Computed values

the aqueous cleavage of the Si-N bond of Si(CH3)3-NHSiH3 (a cluster model of SiCN) by HF2⁻ with NH4⁺, 3 further explicit waters, etchant at 1 mol/L, its parts already together, direct path with no adduct | ωB97M-V/SMD//B3LYP-D4 (remark: this method missed its lab check; ωB97M-V's Si-N barriers are far below those from measured etch rates) | Gibbs free energy barrier at 25 °C (largest rise from the reactants or any preceding minimum) 62.3 kJ mol⁻¹ | log10 of the Eyring rate constant per bond (s⁻¹) at 25 °C and 1 M preassociated etchant 1.9
the aqueous cleavage of the Sn-O bond of Sn(CH3)(OH)2-OSn(OH)2CH3 (a cluster model of a tin-oxo resist) by acetic acid, 3 further explicit waters, etchant at 1 mol/L, a path on which the metal first binds the new group | PBE0-D3(BJ)/SMD//B3LYP-D4 (remark: this method missed its lab check; rough, as its top isn't a saddle; the metal has fewer neighbors than in many solids, so may react far more easily than its film; the metal may hold too few waters; ωB97M-V's barriers on metals are below measured ones; forms with a further bridge, which can be much lower, were left out) | Gibbs free energy barrier at 25 °C (largest rise from the reactants or any preceding minimum) 29.4 kJ mol⁻¹ | log10 of the per-bond transition state theory rate in s⁻¹ at 25 °C in 1 M etchant 7.6